Relaxed structures from a DFT study of the Si vacancy on Si-terminated C40 NbSi2(10-11)

They can include metastable forms and reference structures, such as a clean host or a free molecule. Learned potentials proposed many of the starting structures, and made any amorphous part.

A slab (Nb56Si135), relaxed in r2SCAN with the first 88 atoms held:
191
Lattice="9.5885 15.564 0 -9.5885 15.564 0 0 0 24" pbc="T T F"
Nb 1.199 2.395 6.5
Si -1.14 7.565 6.529
Si 3.654 7.565 6.529
Nb -5.993 10.177 6.5
Nb -1.198 10.177 6.5
Nb 3.596 10.177 6.5
Si -8.331 15.347 6.529
Si -3.537 15.347 6.529
Si 1.257 15.347 6.529
Si 6.051 15.347 6.529
Nb -3.596 17.959 6.5
Nb 1.199 17.959 6.5
Nb 5.993 17.959 6.5
Si -1.14 23.129 6.529
Si 3.654 23.129 6.529
Nb -1.198 25.741 6.5
Si 0 4.656 7.028
Si -7.191 12.438 7.028
Si -2.397 12.438 7.028
Si 2.397 12.438 7.028
Si 7.191 12.438 7.028
Si -4.794 20.22 7.028
Si 0 20.22 7.028
Si 4.794 20.22 7.028
Si -3.654 6.863 7.642
Si 1.14 6.863 7.642
Si -6.051 14.645 7.642
Si -1.257 14.645 7.642
Si 3.537 14.645 7.642
Si 8.331 14.645 7.642
Si -3.654 22.427 7.642
Si 1.14 22.427 7.642
Si -3.654 9.421 7.699
Si 1.14 9.421 7.699
Si -6.052 17.203 7.699
Si -1.257 17.203 7.699
Si 3.537 17.203 7.699
Si 8.331 17.203 7.699
Si -3.654 24.985 7.699
Si 1.14 24.985 7.699
Si -4.794 11.627 8.313
Si 0 11.627 8.313
Si 4.794 11.627 8.313
Si -7.191 19.409 8.313
Si -2.397 19.409 8.313
Si 2.397 19.409 8.313
Si 7.191 19.409 8.313
Si 0 27.191 8.313
Nb -1.198 6.106 8.841
Nb 3.596 6.106 8.841
Si -1.14 8.718 8.812
Si 3.654 8.718 8.812
Nb -8.39 13.888 8.841
Nb -3.596 13.888 8.841
Nb 1.199 13.888 8.841
Nb 5.993 13.888 8.841
Si -8.331 16.5 8.812
Si -3.537 16.5 8.812
Si 1.257 16.5 8.812
Si 6.052 16.5 8.812
Nb -1.198 21.67 8.841
Nb 3.596 21.67 8.841
Si -1.14 24.282 8.812
Si 3.654 24.282 8.812
Nb 0 3.143 9.426
Nb -2.397 10.925 9.426
Nb 2.397 10.925 9.426
Nb -4.794 18.707 9.426
Nb 0 18.707 9.426
Nb 4.794 18.707 9.426
Nb -2.397 26.489 9.426
Nb 2.397 26.489 9.426
Si 1.257 5.35 10.04
Nb -3.596 7.962 10.012
Nb 1.199 7.962 10.012
Si -5.934 13.132 10.04
Si -1.14 13.132 10.04
Si 3.654 13.132 10.04
Nb -5.993 15.744 10.012
Nb -1.198 15.744 10.012
Nb 3.596 15.744 10.012
Nb 8.39 15.744 10.012
Si -3.537 20.914 10.04
Si 1.257 20.914 10.04
Si 6.052 20.914 10.04
Nb -3.596 23.526 10.012
Nb 1.199 23.526 10.012
Si -1.14 28.696 10.04
Si -4.796 10.23 10.505
Si -0.002 10.228 10.504
Si 4.791 10.227 10.504
Si -7.186 18.011 10.525
Si -2.409 18.018 10.52
Si 2.397 18.014 10.506
Si 7.187 18.012 10.507
Si -0.003 25.795 10.506
Si -1.255 4.663 11.145
Si -1.269 7.193 11.231
Si 3.533 7.191 11.229
Si -3.639 12.431 11.153
Si 1.155 12.43 11.151
Si 5.947 12.434 11.156
Si -3.677 14.958 11.226
Si 1.147 14.965 11.236
Si 5.925 14.966 11.231
Si -6.036 20.206 11.178
Si -1.244 20.224 11.152
Si 3.549 20.219 11.152
Si -1.274 22.752 11.231
Si 3.531 22.753 11.232
Si 1.152 28.003 11.156
Si -8.444 14.981 11.25
Si 2.366 9.407 11.849
Si 0 17.186 11.838
Si 4.767 17.192 11.849
Si 2.373 24.974 11.845
Si -0.017 1.619 11.854
Si -2.429 9.405 11.852
Si -4.815 17.21 11.861
Si -2.428 24.975 11.852
Nb 1.194 3.888 12.286
Nb -5.962 11.641 12.319
Nb -1.168 11.636 12.318
Nb 3.626 11.643 12.317
Nb 1.227 19.44 12.316
Nb 6.014 19.434 12.317
Nb -1.168 27.211 12.324
Si -3.577 6.508 12.412
Si 1.212 6.505 12.421
Si -5.966 14.272 12.41
Si -1.15 14.252 12.404
Si 3.628 14.284 12.422
Si 8.422 14.287 12.414
Nb -3.553 19.439 12.393
Si 1.221 22.069 12.415
Si -3.561 22.053 12.457
Nb 4.763 8.766 12.949
Nb -2.393 16.495 12.884
Nb 7.153 16.54 12.936
Nb -0.022 24.332 12.937
Nb -4.828 8.765 12.956
Nb -0.037 8.764 12.956
Nb -7.229 16.536 13.011
Nb 2.373 16.552 12.957
Si -1.14 3.191 13.406
Si -3.553 10.982 13.426
Si 1.249 10.976 13.428
Si 6.041 10.992 13.442
Si 3.647 18.775 13.431
Si 1.255 26.552 13.425
Nb -1.2 5.757 13.493
Nb -3.562 13.536 13.497
Nb 1.23 13.519 13.502
Nb 6.011 13.54 13.502
Si -6.045 18.733 13.466
Si -1.144 18.742 13.451
Nb -6.031 21.309 13.517
Nb -1.155 21.312 13.488
Nb 3.6 21.319 13.499
Nb 1.22 29.099 13.515
Si -4.775 15.804 14.02
Si 0.012 15.758 14.032
Si -2.391 23.604 14.036
Si -0.029 0.221 14.071
Si -2.422 8.009 14.061
Si 2.377 8.016 14.062
Si 4.786 15.807 14.054
Si 2.38 23.582 14.059
Si 6.015 20.77 14.641
Si -1.165 28.555 14.645
Si 1.013 2.736 14.707
Si 1.183 5.182 14.667
Si -5.939 12.993 14.656
Si -1.143 12.967 14.653
Si 3.645 12.971 14.657
Si 5.973 18.206 14.744
Si 1.237 20.756 14.661
Si -6.037 10.446 14.768
Si -1.25 10.439 14.771
Si 3.544 10.428 14.765
Si -3.355 17.915 14.785
Si 1.2 18.239 14.753
Si -1.243 25.984 14.754
Si -4.516 19.869 15.002
Si -3.621 9.614 15.421
Si 1.172 9.611 15.418
Si 3.602 17.41 15.434
Si 8.318 17.376 15.409
Si -3.603 25.182 15.433
Si 1.17 25.181 15.412
Si -1.08 17.338 15.46

A slab (Nb56Si135), relaxed in r2SCAN with the first 88 atoms held:
191
Lattice="9.5885 15.564 0 -9.5885 15.564 0 0 0 24" pbc="T T F"
Nb 1.199 2.395 6.5
Si -1.14 7.565 6.529
Si 3.654 7.565 6.529
Nb -5.993 10.177 6.5
Nb -1.198 10.177 6.5
Nb 3.596 10.177 6.5
Si -8.331 15.347 6.529
Si -3.537 15.347 6.529
Si 1.257 15.347 6.529
Si 6.051 15.347 6.529
Nb -3.596 17.959 6.5
Nb 1.199 17.959 6.5
Nb 5.993 17.959 6.5
Si -1.14 23.129 6.529
Si 3.654 23.129 6.529
Nb -1.198 25.741 6.5
Si 0 4.656 7.028
Si -7.191 12.438 7.028
Si -2.397 12.438 7.028
Si 2.397 12.438 7.028
Si 7.191 12.438 7.028
Si -4.794 20.22 7.028
Si 0 20.22 7.028
Si 4.794 20.22 7.028
Si -3.654 6.863 7.642
Si 1.14 6.863 7.642
Si -6.051 14.645 7.642
Si -1.257 14.645 7.642
Si 3.537 14.645 7.642
Si 8.331 14.645 7.642
Si -3.654 22.427 7.642
Si 1.14 22.427 7.642
Si -3.654 9.421 7.699
Si 1.14 9.421 7.699
Si -6.052 17.203 7.699
Si -1.257 17.203 7.699
Si 3.537 17.203 7.699
Si 8.331 17.203 7.699
Si -3.654 24.985 7.699
Si 1.14 24.985 7.699
Si -4.794 11.627 8.313
Si 0 11.627 8.313
Si 4.794 11.627 8.313
Si -7.191 19.409 8.313
Si -2.397 19.409 8.313
Si 2.397 19.409 8.313
Si 7.191 19.409 8.313
Si 0 27.191 8.313
Nb -1.198 6.106 8.841
Nb 3.596 6.106 8.841
Si -1.14 8.718 8.812
Si 3.654 8.718 8.812
Nb -8.39 13.888 8.841
Nb -3.596 13.888 8.841
Nb 1.199 13.888 8.841
Nb 5.993 13.888 8.841
Si -8.331 16.5 8.812
Si -3.537 16.5 8.812
Si 1.257 16.5 8.812
Si 6.052 16.5 8.812
Nb -1.198 21.67 8.841
Nb 3.596 21.67 8.841
Si -1.14 24.282 8.812
Si 3.654 24.282 8.812
Nb 0 3.143 9.426
Nb -2.397 10.925 9.426
Nb 2.397 10.925 9.426
Nb -4.794 18.707 9.426
Nb 0 18.707 9.426
Nb 4.794 18.707 9.426
Nb -2.397 26.489 9.426
Nb 2.397 26.489 9.426
Si 1.257 5.35 10.04
Nb -3.596 7.962 10.012
Nb 1.199 7.962 10.012
Si -5.934 13.132 10.04
Si -1.14 13.132 10.04
Si 3.654 13.132 10.04
Nb -5.993 15.744 10.012
Nb -1.198 15.744 10.012
Nb 3.596 15.744 10.012
Nb 8.39 15.744 10.012
Si -3.537 20.914 10.04
Si 1.257 20.914 10.04
Si 6.052 20.914 10.04
Nb -3.596 23.526 10.012
Nb 1.199 23.526 10.012
Si -1.14 28.696 10.04
Si -4.796 10.227 10.505
Si -0.002 10.223 10.507
Si 4.795 10.231 10.502
Si -7.206 18.024 10.532
Si -2.416 18.031 10.522
Si 2.397 18.016 10.509
Si 7.186 18.011 10.508
Si -0.002 25.798 10.506
Si -1.262 4.649 11.146
Si -6.041 20.235 11.15
Si -1.277 7.192 11.229
Si 3.564 7.217 11.209
Si -3.635 12.42 11.157
Si 1.154 12.429 11.151
Si 5.949 12.433 11.156
Si -3.661 14.941 11.226
Si -8.454 14.967 11.235
Si 1.144 14.965 11.233
Si 5.914 14.962 11.225
Si -1.249 20.225 11.152
Si 3.547 20.218 11.156
Si -1.268 22.757 11.229
Si 3.53 22.753 11.231
Si 1.157 28.003 11.155
Si 2.366 9.419 11.837
Si -4.787 17.188 11.847
Si 0.004 17.193 11.831
Si 4.756 17.195 11.849
Si -2.421 24.98 11.846
Si 2.377 24.975 11.845
Si 0.005 1.633 11.909
Si -2.418 9.397 11.856
Si 1.274 6.553 12.23
Nb -5.96 11.643 12.316
Nb -1.163 11.625 12.319
Nb 3.628 11.64 12.32
Nb 1.218 19.444 12.316
Nb 6.018 19.419 12.335
Nb -1.166 27.219 12.327
Nb 1.195 3.942 12.352
Si -3.575 6.499 12.408
Si -1.155 14.241 12.408
Si -5.944 14.278 12.418
Si 3.615 14.28 12.408
Si 8.418 14.293 12.403
Nb -3.573 19.45 12.407
Si 1.226 22.072 12.414
Si -3.539 22.057 12.465
Nb -2.368 16.502 12.844
Nb 4.766 8.762 12.942
Nb 7.133 16.527 12.927
Nb -0.018 24.339 12.928
Nb -0.029 8.736 12.979
Nb -4.826 8.762 12.952
Nb -7.199 16.479 12.966
Nb 2.368 16.553 12.951
Si -6.084 18.721 13.347
Si -1.154 3.184 13.445
Si -3.542 10.969 13.43
Si 1.249 10.972 13.437
Si 6.046 10.988 13.446
Si 3.641 18.776 13.445
Si 1.257 26.559 13.426
Nb -1.176 5.757 13.482
Nb -3.557 13.517 13.504
Nb 1.229 13.515 13.5
Nb 6.003 13.539 13.497
Si -1.152 18.752 13.453
Nb -5.991 21.328 13.48
Nb -1.145 21.321 13.483
Nb 3.599 21.322 13.501
Nb 1.225 29.111 13.51
Si 0.008 15.751 14.024
Si 4.761 15.794 14.037
Si -2.375 23.619 14.032
Si -0.102 0.209 14.09
Si -2.439 7.994 14.072
Si 2.422 8.084 14.072
Si -4.67 15.794 14.079
Si 2.382 23.584 14.063
Si 1.202 5.848 14.494
Si 6.016 20.773 14.632
Si -1.165 28.574 14.638
Si -5.943 12.967 14.653
Si -1.137 12.958 14.656
Si 3.64 12.989 14.653
Si -3.361 17.863 14.749
Si 5.919 18.118 14.735
Si 1.238 20.756 14.668
Si -6.035 10.433 14.761
Si -1.26 10.423 14.768
Si 3.58 10.447 14.779
Si 1.199 18.246 14.758
Si -1.231 25.983 14.752
Si -4.863 19.564 15.192
Si -3.619 9.607 15.432
Si -6.039 17.32 15.374
Si -1.11 17.315 15.441
Si 3.588 17.379 15.434
Si 8.176 17.362 15.373
Si -3.585 25.185 15.448
Si 1.173 25.186 15.412
Si 1.186 9.656 15.454

A slab (Nb56Si135), relaxed in r2SCAN with the first 88 atoms held:
191
Lattice="9.5885 15.564 0 -9.5885 15.564 0 0 0 24" pbc="T T F"
Nb 1.199 2.395 6.5
Si -1.14 7.565 6.529
Si 3.654 7.565 6.529
Nb -5.993 10.177 6.5
Nb -1.198 10.177 6.5
Nb 3.596 10.177 6.5
Si -8.331 15.347 6.529
Si -3.537 15.347 6.529
Si 1.257 15.347 6.529
Si 6.051 15.347 6.529
Nb -3.596 17.959 6.5
Nb 1.199 17.959 6.5
Nb 5.993 17.959 6.5
Si -1.14 23.129 6.529
Si 3.654 23.129 6.529
Nb -1.198 25.741 6.5
Si 0 4.656 7.028
Si -7.191 12.438 7.028
Si -2.397 12.438 7.028
Si 2.397 12.438 7.028
Si 7.191 12.438 7.028
Si -4.794 20.22 7.028
Si 0 20.22 7.028
Si 4.794 20.22 7.028
Si -3.654 6.863 7.642
Si 1.14 6.863 7.642
Si -6.051 14.645 7.642
Si -1.257 14.645 7.642
Si 3.537 14.645 7.642
Si 8.331 14.645 7.642
Si -3.654 22.427 7.642
Si 1.14 22.427 7.642
Si -3.654 9.421 7.699
Si 1.14 9.421 7.699
Si -6.052 17.203 7.699
Si -1.257 17.203 7.699
Si 3.537 17.203 7.699
Si 8.331 17.203 7.699
Si -3.654 24.985 7.699
Si 1.14 24.985 7.699
Si -4.794 11.627 8.313
Si 0 11.627 8.313
Si 4.794 11.627 8.313
Si -7.191 19.409 8.313
Si -2.397 19.409 8.313
Si 2.397 19.409 8.313
Si 7.191 19.409 8.313
Si 0 27.191 8.313
Nb -1.198 6.106 8.841
Nb 3.596 6.106 8.841
Si -1.14 8.718 8.812
Si 3.654 8.718 8.812
Nb -8.39 13.888 8.841
Nb -3.596 13.888 8.841
Nb 1.199 13.888 8.841
Nb 5.993 13.888 8.841
Si -8.331 16.5 8.812
Si -3.537 16.5 8.812
Si 1.257 16.5 8.812
Si 6.052 16.5 8.812
Nb -1.198 21.67 8.841
Nb 3.596 21.67 8.841
Si -1.14 24.282 8.812
Si 3.654 24.282 8.812
Nb 0 3.143 9.426
Nb -2.397 10.925 9.426
Nb 2.397 10.925 9.426
Nb -4.794 18.707 9.426
Nb 0 18.707 9.426
Nb 4.794 18.707 9.426
Nb -2.397 26.489 9.426
Nb 2.397 26.489 9.426
Si 1.257 5.35 10.04
Nb -3.596 7.962 10.012
Nb 1.199 7.962 10.012
Si -5.934 13.132 10.04
Si -1.14 13.132 10.04
Si 3.654 13.132 10.04
Nb -5.993 15.744 10.012
Nb -1.198 15.744 10.012
Nb 3.596 15.744 10.012
Nb 8.39 15.744 10.012
Si -3.537 20.914 10.04
Si 1.257 20.914 10.04
Si 6.052 20.914 10.04
Nb -3.596 23.526 10.012
Nb 1.199 23.526 10.012
Si -1.14 28.696 10.04
Si -4.796 10.232 10.506
Si -0.002 10.229 10.506
Si 4.793 10.228 10.503
Si -7.193 18.014 10.509
Si -2.393 18.015 10.511
Si 2.381 18.02 10.527
Si 7.189 18.013 10.51
Si -0.002 25.792 10.505
Si -1.25 20.224 11.149
Si 3.551 20.23 11.147
Si -1.249 4.652 11.156
Si -1.262 7.186 11.234
Si 3.53 7.187 11.234
Si -3.64 12.439 11.154
Si 1.156 12.432 11.152
Si 5.95 12.433 11.152
Si -8.455 14.971 11.235
Si -3.649 14.976 11.241
Si 1.117 14.96 11.225
Si 5.934 14.969 11.237
Si -6.035 20.218 11.156
Si -1.257 22.761 11.229
Si 3.518 22.756 11.234
Si 1.154 28 11.157
Si -2.416 9.411 11.844
Si 4.774 17.186 11.849
Si -2.424 24.97 11.848
Si 2.369 24.981 11.847
Si -0.029 1.628 11.852
Si 2.369 9.402 11.852
Si -4.815 17.189 11.853
Si -0.007 17.212 11.857
Nb 1.227 3.866 12.322
Nb -1.165 11.646 12.319
Nb 3.627 11.637 12.318
Nb -5.958 11.65 12.324
Nb -3.557 19.43 12.318
Nb 6.009 19.431 12.322
Nb -1.167 27.21 12.317
Si -3.575 6.501 12.416
Si 1.225 6.501 12.42
Si -5.963 14.29 12.414
Si -1.171 14.288 12.416
Si 3.641 14.255 12.404
Si 8.419 14.286 12.42
Nb 1.233 19.462 12.375
Si -3.558 22.072 12.413
Si 1.226 22.061 12.482
Nb -4.812 8.771 12.93
Nb 2.389 16.478 12.914
Nb -0.032 8.762 12.958
Nb 4.763 8.761 12.952
Nb -7.219 16.549 12.95
Nb 7.161 16.548 12.961
Nb -2.409 16.562 12.977
Nb -0.028 24.346 12.954
Si -1.153 3.204 13.431
Si -3.538 10.989 13.422
Si 1.248 10.979 13.424
Si 6.044 10.976 13.423
Si 3.607 18.747 13.435
Si -5.934 18.765 13.423
Nb -1.226 21.336 13.45
Si 1.251 26.562 13.443
Nb -1.193 5.752 13.507
Nb -3.575 13.538 13.508
Nb 1.223 13.531 13.499
Nb 6.023 13.524 13.503
Si -1.123 18.804 13.481
Nb -5.973 21.319 13.506
Nb 3.629 21.31 13.482
Nb 1.217 29.106 13.505
Si 2.416 23.622 14.028
Si -0.012 0.235 14.06
Si -2.415 8.017 14.057
Si 2.382 8.009 14.063
Si -4.809 15.79 14.063
Si 0.009 15.793 14.059
Si 4.789 15.754 14.06
Si -2.411 23.582 14.066
Si -5.955 12.999 14.642
Si 3.643 12.978 14.647
Si 1.234 5.204 14.652
Si -1.157 12.986 14.651
Si 1.244 18.084 14.685
Si -3.56 20.745 14.654
Si 6.018 20.751 14.659
Si -1.151 28.537 14.658
Si 1.156 2.653 14.762
Si -6.029 10.418 14.751
Si -1.244 10.44 14.768
Si 3.554 10.434 14.767
Si -3.67 18.224 14.768
Si 5.96 18.22 14.781
Si -1.257 26.003 14.765
Si -3.624 9.62 15.408
Si 1.181 9.617 15.42
Si -6.02 17.391 15.414
Si -1.219 17.386 15.423
Si 3.557 17.352 15.385
Si 8.375 17.395 15.426
Si -3.62 25.178 15.42
Si 1.2 25.194 15.438

A slab (Nb56Si135), relaxed in r2SCAN with the first 88 atoms held:
191
Lattice="9.5885 15.564 0 -9.5885 15.564 0 0 0 24" pbc="T T F"
Nb 1.199 2.395 6.5
Si -1.14 7.565 6.529
Si 3.654 7.565 6.529
Nb -5.993 10.177 6.5
Nb -1.198 10.177 6.5
Nb 3.596 10.177 6.5
Si -8.331 15.347 6.529
Si -3.537 15.347 6.529
Si 1.257 15.347 6.529
Si 6.051 15.347 6.529
Nb -3.596 17.959 6.5
Nb 1.199 17.959 6.5
Nb 5.993 17.959 6.5
Si -1.14 23.129 6.529
Si 3.654 23.129 6.529
Nb -1.198 25.741 6.5
Si 0 4.656 7.028
Si -7.191 12.438 7.028
Si -2.397 12.438 7.028
Si 2.397 12.438 7.028
Si 7.191 12.438 7.028
Si -4.794 20.22 7.028
Si 0 20.22 7.028
Si 4.794 20.22 7.028
Si -3.654 6.863 7.642
Si 1.14 6.863 7.642
Si -6.051 14.645 7.642
Si -1.257 14.645 7.642
Si 3.537 14.645 7.642
Si 8.331 14.645 7.642
Si -3.654 22.427 7.642
Si 1.14 22.427 7.642
Si -3.654 9.421 7.699
Si 1.14 9.421 7.699
Si -6.052 17.203 7.699
Si -1.257 17.203 7.699
Si 3.537 17.203 7.699
Si 8.331 17.203 7.699
Si -3.654 24.985 7.699
Si 1.14 24.985 7.699
Si -4.794 11.627 8.313
Si 0 11.627 8.313
Si 4.794 11.627 8.313
Si -7.191 19.409 8.313
Si -2.397 19.409 8.313
Si 2.397 19.409 8.313
Si 7.191 19.409 8.313
Si 0 27.191 8.313
Nb -1.198 6.106 8.841
Nb 3.596 6.106 8.841
Si -1.14 8.718 8.812
Si 3.654 8.718 8.812
Nb -8.39 13.888 8.841
Nb -3.596 13.888 8.841
Nb 1.199 13.888 8.841
Nb 5.993 13.888 8.841
Si -8.331 16.5 8.812
Si -3.537 16.5 8.812
Si 1.257 16.5 8.812
Si 6.052 16.5 8.812
Nb -1.198 21.67 8.841
Nb 3.596 21.67 8.841
Si -1.14 24.282 8.812
Si 3.654 24.282 8.812
Nb 0 3.143 9.426
Nb -2.397 10.925 9.426
Nb 2.397 10.925 9.426
Nb -4.794 18.707 9.426
Nb 0 18.707 9.426
Nb 4.794 18.707 9.426
Nb -2.397 26.489 9.426
Nb 2.397 26.489 9.426
Si 1.257 5.35 10.04
Nb -3.596 7.962 10.012
Nb 1.199 7.962 10.012
Si -5.934 13.132 10.04
Si -1.14 13.132 10.04
Si 3.654 13.132 10.04
Nb -5.993 15.744 10.012
Nb -1.198 15.744 10.012
Nb 3.596 15.744 10.012
Nb 8.39 15.744 10.012
Si -3.537 20.914 10.04
Si 1.257 20.914 10.04
Si 6.052 20.914 10.04
Nb -3.596 23.526 10.012
Nb 1.199 23.526 10.012
Si -1.14 28.696 10.04
Si -4.796 10.231 10.51
Si -0.002 10.232 10.509
Si 4.798 10.234 10.511
Si -7.193 18.014 10.506
Si -2.399 18.011 10.506
Si 2.396 18.01 10.503
Si 7.189 18.01 10.505
Si -0.016 25.802 10.528
Si 5.941 12.442 11.149
Si 1.153 28.012 11.147
Si -1.243 4.654 11.156
Si -1.263 7.189 11.235
Si 3.542 7.194 11.241
Si -3.646 12.434 11.156
Si 1.156 12.436 11.156
Si -8.468 14.975 11.233
Si -3.659 14.968 11.235
Si 1.133 14.969 11.234
Si 5.934 14.979 11.229
Si -6.037 20.221 11.154
Si -1.241 20.214 11.152
Si 3.553 20.215 11.151
Si -1.28 22.742 11.225
Si 3.537 22.751 11.237
Si -0.029 1.635 11.846
Si -4.814 17.193 11.844
Si 4.767 17.188 11.848
Si 2.377 24.968 11.849
Si -2.425 9.409 11.852
Si 2.377 9.407 11.853
Si -0.028 17.184 11.852
Si -2.403 24.993 11.857
Nb 1.233 3.868 12.324
Nb -5.976 11.649 12.323
Nb -1.17 11.647 12.322
Nb 3.635 11.648 12.318
Nb -3.562 19.428 12.319
Nb 1.229 19.419 12.318
Nb 6.024 19.428 12.317
Si -3.567 6.504 12.42
Si 1.228 6.508 12.414
Si -5.972 14.283 12.416
Si -1.172 14.283 12.421
Si 3.634 14.29 12.413
Si 1.244 22.037 12.404
Si -3.567 22.07 12.415
Nb -1.164 27.243 12.375
Si 8.418 14.28 12.481
Nb -7.209 16.553 12.931
Nb -0.008 24.261 12.915
Nb -4.824 8.765 12.961
Nb -0.028 8.768 12.951
Nb 4.783 8.78 12.976
Nb -2.429 16.544 12.958
Nb 2.365 16.543 12.953
Nb 7.163 16.564 12.954
Si -1.147 3.216 13.442
Si -3.55 10.985 13.43
Si 1.257 10.984 13.425
Nb 5.966 13.554 13.449
Si -5.935 18.771 13.422
Si -1.149 18.761 13.424
Si 3.647 18.758 13.423
Si 1.209 26.53 13.436
Nb -1.18 5.76 13.505
Si 6.069 11.022 13.479
Nb -3.59 13.534 13.507
Nb 1.219 13.537 13.505
Nb -5.972 21.319 13.508
Nb -1.174 21.312 13.499
Nb 3.626 21.306 13.503
Nb 1.231 29.093 13.482
Si 0.018 0.277 14.028
Si -2.409 8.017 14.059
Si 2.383 8.008 14.062
Si -4.812 15.798 14.058
Si -0.016 15.791 14.063
Si 4.78 15.8 14.066
Si 2.391 23.536 14.06
Si -2.387 23.575 14.058
Si 1.236 5.218 14.642
Si 1.246 20.76 14.647
Si -5.968 12.97 14.659
Si -1.162 12.985 14.653
Si 3.632 12.963 14.654
Si -3.554 20.767 14.65
Si 6.04 20.755 14.657
Si -1.153 25.866 14.685
Si 1.163 2.635 14.751
Si -6.022 10.437 14.781
Si -1.242 10.435 14.762
Si 3.523 10.442 14.768
Si -3.641 18.222 14.768
Si 1.156 18.217 14.766
Si 5.934 18.221 14.765
Si -3.609 9.613 15.426
Si 1.173 9.608 15.415
Si -6.022 17.402 15.408
Si -1.217 17.399 15.421
Si 3.572 17.396 15.421
Si 8.389 17.412 15.437
Si 1.16 25.136 15.385
Si -3.615 25.167 15.422
